Formula; Method; Remark; Activation energy relative to the separately adsorbed reactants [eV]
reaction IrCp(CO)2* + O* → Ir(CO)2* + cyclo[CH(O)CHCHCHCH]* on Ir(100); optB88-vdW//rev-vdW-DF2; "the same calculation in rev-vdW-DF2 missed its lab check; an adsorbate's ring lies on the surface, and has nearly left its metal; a much lower path may exist"; 1.49
CH* + O* → OH* + C* on the Rh(100) surface; rev-vdW-DF2; this method missed its lab check; 1.77